Computed values

Q: What does r²SCAN+rVV10 give for Tl2GeI4 [P21212]?
A: The ΔE_f is -0.52 eV per atom.